Calculated properties

Compound	Space group	System	Method	Remark	Result	observed
Hf2TaNbC4	R-3m	dilute Cu solute	DFT-PBEsol	-	dissolution energy of copper 2.83 eV; Cu solution enthalpy at saturation 2.83 eV; Cu solute misfit volume ΔV 8.6 Å^3; heat of solution at saturation minus that from the element 0.00 eV	-
triclinic Mn4Y3CaSrK3O16	P-1, No. 2	-	DFT (r2SCAN)	-	bulk modulus 118 GPa	-
NaLaMg4Zn12N12	P312	-	r²SCANh	-	average volume per atom 11.5 A^3/atom	-
tetragonal Sr3SiO5	P4/ncc, No. 130	-	DFT (r2SCAN)	-	theoretical density 4.72 g/cc; E_coh 5.91 eV atom⁻¹	-
monoclinic SnBeZnSiN4	Pc, No. 7	Zn-site Li	the study of a defect (r²SCAN, against HSE06's band edges, with one trapped carrier's self-interaction removed)	-	defect formation energy (DFE) with E_F at the center of the band gap, under defect-favoring growth conditions 0.84 eV	-
trigonal YCaSi2Te6(0001) slab	P312, No. 149	-	r²SCAN+rVV10	-	E_surf 0.15 J m⁻²	-
BaPbS2	C2/c	-	r²SCAN+rVV10	-	E_f -1.56 eV atom⁻¹	-
rhombohedral Bi3Pt3Ba8(3-1-21) slab	R3, No. 146	-	r²SCAN+rVV10	-	E_surf 0.57 J m⁻²	-
realgar (As4S4)	P21/c, No. 14	-	r²SCAN+rVV10	-	net spin moment 0.00 μ_B/atom	-
HgZnSi2As4	I-4	-	DFT (r2SCAN)	-	hydrogenic donor binding energy 3.9 meV; effective Bohr radius of a hydrogenic donor 115.5 Å; effective static dielectric constant seen by a point charge 15.8	-
monoclinic AlBe2GeSiN5	Cc, No. 9	-	HSEsol	-	average volume per atom 8.9 A^3/atom	-
cubic BaO2	Pa-3, No. 205	-	r²SCAN+rVV10	-	theoretical density 5.00 g/cc; E_coh 4.60 eV atom⁻¹	BaO2 (tetragonal, I4/mmm): density = 5.43 g/cm³
TiO2-B	-	neutral Ti vacancy	DFT (r2SCAN)	-	change in total supercell magnetisation on introducing a vacancy 2 Bohr magnetons	-
monoclinic LiBiO4H2	C2/c, No. 15	-	r²SCAN+D4	-	E_f -1.25 eV atom⁻¹	-
YHf2ZrN5	Cmcm	-	DFT (r2SCAN)	-	net spin moment 0.00 μ_B/atom	-
orthorhombic TiMgCs2O4	Pca21, No. 29	-	G0W0 with spin-orbit coupling	-	calculated band gap 6.78 eV	-
tetradymite (Bi2Te2S)	-	H interstitial	a hydrogen-like model (on r²SCAN+rVV10's band mass)	a hydrogen-like estimate	ionization energy of the deepest defect level, measured from the nearer band edge 0.00 eV; position of the defect's donor level below E_CBM 0.00 eV	-
CaCdSe2	P3m1	-	r²SCAN+rVV10	-	theoretical density 4.68 g/cc; energy above the lowest-energy combination of other phases 113 meV per atom; E_coh 3.66 eV atom⁻¹	-
hexagonal Re3Ta3Ti2N12	P-62m, No. 189	-	DFT (r2SCAN)	-	E_f -0.73 eV atom⁻¹	-
rhombohedral GeB6	R-3m, No. 166	-	DFT (r2SCAN)	-	net spin moment 0.00 μ_B/atom	-
triclinic Ru4Cr4La7SrO24	P1, No. 1	-	DFT (r2SCAN)	-	G 77 GPa; modulus of elasticity 204 GPa	-
monoclinic ZrTe2O8	P2/c, No. 13	K interstitial	r²SCAN, against HSE06's band edges	-	position of the defect's donor level below E_CBM 1.11 eV; ionization energy of the deepest defect level, measured from the nearer band edge 1.11 eV	-
trigonal Zn8Li10N9	P31m, No. 157	neutral N vacancy	DFT (r2SCAN)	-	change in total supercell magnetisation on introducing a vacancy 0.00 Bohr magnetons	-
tetragonal Sr4TlO5	I4/m, No. 87	-	DFT (r2SCAN)	-	bulk modulus 92 GPa	-